Computed values

At the r2SCAN level, the (100) surface of Pr2O2Te in I4/mmm (4.0 Å film) shows a magnetic moment per atom of 0.8 μB per atom.

At the PBEsol level, a neutral Sn vacancy (site 3 of 4) in SiSn in P3m1 (32-atom cell, Sn-rich) shows an E_form of 2.0 eV.

At the r2SCAN+D3(BJ)-ATM+SOC level, the (110) CuPtTaZn surface in F-43m (13.0 Å film) shows a D(E) averaged from about 0.2 eV below to about 0.2 eV above E_F of 0.547 states/eV per atom.

At the MACE-MPA-0 (machine-learned potential) level, the neutral V_Ga defect (4-fold site) in Al4Ca2Ga3Zn in P-4m2 (30-atom cell, from the pure elements) shows an E_form of 0.7 eV.

According to optPBE-vdW, the (110) Hf3NiRu2 surface in P4/mmm (6.8 Å film) (remark: doubtful: it includes the strain energy of another functional's geometry) has a surface energy σ of 2.1 J m⁻².

According to OFR2, the (100) surface of Ti4CO5 in C2/m (12.2 Å film) (remark: doubtful: it includes the strain energy of another functional's geometry) has a surface energy σ of 0.8 J m⁻².

At the HSE06 level, N4ScZr3 in Pm-3m shows a D(E) averaged from about 0.4 eV below to about 0.4 eV above E_F of 0.255 states/eV per atom.

According to PBEsol, the Bi_Si defect (site 2 of 2) in Ru5Si4Ti in P4/mmm (1 in 16) has a substitutional energy of 4.3 eV.

At the PBEsol level, the neutral In_Ga defect (next to 4 Sb) in AsGa3In3Sb5 in Cm (36-atom cell) shows a D(E) averaged from about 0.4 eV below to about 0.4 eV above E_F of 0.081 states/eV per atom.

According to HSE12, the (110) As2Mn2O7 surface in C2/m (5.2 Å film) (remark: not the ground state) has an E_vac − E_VBM of 8.0 eV.

According to optB88-vdW, a two-dimensional (2D) nanosheet of Pt2S2Se4Sn in C2/m (1 layer) (remark: doubtful: it includes the strain energy of another functional's geometry) has a ΔE_f of -0.3 eV per atom.

According to mBEEF, the (010) Ca3Ga4Ni2 surface in C2/m (8.6 Å film) has a D(E) averaged from about 0.2 eV below to about 0.2 eV above E_F of 0.510 states/eV per atom.

According to rVV10, ErISe in Pmmn (remark: not the ground state) has a magnetic moment per atom of 1.0 μB per atom.

According to r2SCAN, Fe substituting for In (site 3 of 5) in In8PAs7 in Amm2 (1 in 16) has a calculated largest energy gap near the Fermi level of 0.247 eV and a calculated E_gap (HOMO-LUMO) of 0.247 eV.

At the r2SCAN+D3(BJ) level, the As_Se defect (site 2 of 4) in Mo3Se8Ti in P-6m2 (1 in 24) shows a D(E) averaged from about 0.4 eV below to about 0.4 eV above E_F of 0.258 states/eV per atom.

At the BEEF-vdW level, Cd2Zn3S2Se3 in R3m (remark: doubtful: it includes the strain energy of another functional's geometry) shows a ΔE_f of -0.7 eV per atom.

At the r2SCAN level, the (0001) MoV4 surface in R-3m (4.3 Å film) shows a work function Φ of 3.6 eV.

At the PBEsol level, CuGaOS in P21/c shows an atomic volume of 17 Å^3/atom.

At the r2SCAN level, the F_N defect (next to 4 Hf and 2 W) in HfN2W3 in P4mm (1 in 8) shows an a-axis lattice constant of 3.098 angstrom, a lattice constant c of 7.979 angstrom, a mean dopant–neighbour distance over the 6 closest atoms of 2.371 angstrom and a lattice volume change on a per-atom basis of 1.536 %.

At the MVS level, a (110)-oriented film of AlLaMgY (about 8 Å thick) shows a calculated band gap of 0.0 eV.

According to PBEsol, the Mo_Ta defect in NbO8TaY2 in Cm (1 in 4) has a total spin moment per cell of 1 Bohr magnetons and a maximum atom-resolved spin moment of 0.452 Bohr magnetons.

According to PBEsol, the (100) FGaMoO4 surface in P4/nmm (13.6 Å film) has a calculated band gap of 3.1 eV.

According to rev-vdW-DF2, NbPtS3Se in Pm has a D(E) averaged from about 0.4 eV below to about 0.4 eV above E_F of 0.402 states/eV per atom.

At the MACE-MPA-0 (machine-learned potential) level, the neutral V_In defect (site 2 of 5) in Ag3In5Sn in Cm (27-atom cell, from the pure elements) shows an E_form of 0.5 eV.